First-principles data

InGaZnO$_4$ (amorphous, quench rate = 3 K/ps), nearest metal to an H on metal at interstitial H (charge -1); LAK ΔSCF on r²SCAN geometries (remark: not checked against measurements; a learned potential made the glass; most sites include a lasting rearrangement of the glass; most sites probably have a lower form); 1σ spread of the In 3d core-level binding-energy shift over 7 sites where that atom is In 0.32 eV; 1σ spread of the Zn 2p core-level binding-energy shift over 15 sites where that atom is Zn 0.21 eV
amorphous InGaZnO_x (In/Ga/Zn molar ratio 4/1/1), nearest metal to an H on metal at an O vacancy holding one H (charge -1; with two electrons trapped on metals); HSE06 ΔSCF on r²SCAN geometries (remark: not checked against measurements; a learned potential made the glass; most sites may ionize in a larger cell; some sites include a lasting rearrangement of the glass; most sites are probably less stable than at charge +1); 1σ spread of the In 3d core-level binding-energy shift over 4 sites where that atom is In 0.22 eV
amorphous In-Ga-Zn oxide (In:Ga:Zn = 3:1:2), metal atom (of those within 4 Å) whose 1s level changes most at an O vacancy (charge +2); HSE06 ΔSCF on r²SCAN geometries (remark: not checked against measurements; a learned potential made the glass; some sites include a lasting rearrangement of the glass); 1σ spread of the In 3d core-level binding-energy shift over 12 sites where that atom is In 0.25 eV; 1σ spread of the Zn 2p core-level binding-energy shift over 9 sites where that atom is Zn 0.20 eV
non-crystalline In-Zn oxide of metal composition In:Zn = 1:1, metal atom (of those within 4 Å) whose 1s level changes most at an O vacancy (charge +2); HSE06 ΔSCF on r²SCAN geometries (remark: not checked against measurements; a learned potential made the glass; some sites aren't minima in HSE06; some sites include a lasting rearrangement of the glass); 1σ spread of the In 3d core-level binding-energy shift over 7 sites where that atom is In 0.32 eV
non-crystalline In-Zn oxide of metal composition In:Zn = 1:3, metal with a share of the trapped electrons at an O vacancy holding one H (charge -1; with two electrons trapped on metals); r²SCAN ΔSCF (remark: not checked against measurements; a learned potential made the glass; most sites may ionize in a larger cell; some sites include a lasting rearrangement of the glass; most sites are probably less stable than at charge +1); 1σ spread of the In 3d core-level binding-energy shift over 5 sites where that atom is In 0.22 eV; 1σ spread of the Zn 2p core-level binding-energy shift over 10 sites where that atom is Zn 0.31 eV
amorphous In-Ga-Zn oxide (In:Ga:Zn = 5:1:6), metal with a share of the trapped electrons at an O vacancy holding one H (charge -1; with two electrons trapped on metals); r²SCAN ΔSCF (remark: not checked against measurements; a learned potential made the glass; most sites may ionize in a larger cell; some sites aren't minima in HSE06; some sites include a lasting rearrangement of the glass; most sites are probably less stable than at charge +1); 1σ spread of the In 3d core-level binding-energy shift over 14 sites where that atom is In 0.22 eV
amorphous InGaZnO_x (In/Ga/Zn molar ratio 1/1/2), metal with a share of the trapped electrons at an O vacancy holding one H (charge -1; with two electrons trapped on metals); LAK ΔSCF on r²SCAN geometries (remark: not checked against measurements; a learned potential made the glass; most sites may ionize in a larger cell; most sites include a lasting rearrangement of the glass; most sites are probably less stable than at charge +1); 1σ spread of the In 3d core-level binding-energy shift over 14 sites where that atom is In 0.25 eV
amorphous InGaZnO_x (In/Ga/Zn molar ratio 2/1/3), metal with a share of the trapped electrons at interstitial H (charge -1; with two electrons trapped on metals); HSE06 ΔSCF on r²SCAN geometries (remark: not checked against measurements; a learned potential made the glass; some sites may ionize in a larger cell; most sites include a lasting rearrangement of the glass; most sites are probably less stable than at charge +1); 1σ spread of the In 3d core-level binding-energy shift over 6 sites where that atom is In 0.39 eV
non-crystalline In-Ga oxide of metal composition In:Ga = 2:1, metal with a share of the trapped electrons at an O vacancy holding one H (charge -1; with two electrons trapped on metals); r²SCAN ΔSCF (remark: not checked against measurements; a learned potential made the glass; some sites may ionize in a larger cell; most sites are probably less stable than at charge +1); 1σ spread of the In 3d core-level binding-energy shift over 5 sites where that atom is In 0.21 eV
amorphous InGaZnO_x (In/Ga/Zn molar ratio 1/3/6), metal with a share of the trapped electrons at interstitial H (charge -1; with two electrons trapped on metals); HSE06 ΔSCF on r²SCAN geometries (remark: not checked against measurements; a learned potential made the glass; some sites may ionize in a larger cell; some sites include a lasting rearrangement of the glass; most sites are probably less stable than at charge +1); 1σ spread of the In 3d core-level binding-energy shift over 11 sites where that atom is In 0.33 eV; 1σ spread of the Zn 2p core-level binding-energy shift over 10 sites where that atom is Zn 0.54 eV
amorphous InGaZnO_x (In/Ga/Zn molar ratio 4/2/3), nearest metal to an H on metal at an O vacancy holding one H (charge +1); LAK ΔSCF on r²SCAN geometries (remark: not checked against measurements; a learned potential made the glass); 1σ spread of the In 3d core-level binding-energy shift over 7 sites where that atom is In 0.35 eV
amorphous In-Ga-Zn oxide (In:Ga:Zn = 3:2:1), metal with a share of the trapped electrons at interstitial H (charge -1; with two electrons trapped on metals); r²SCAN ΔSCF (remark: not checked against measurements; a learned potential made the glass; some sites may ionize in a larger cell; most sites include a lasting rearrangement of the glass; most sites are probably less stable than at charge +1); 1σ spread of the In 3d core-level binding-energy shift over 15 sites where that atom is In 0.25 eV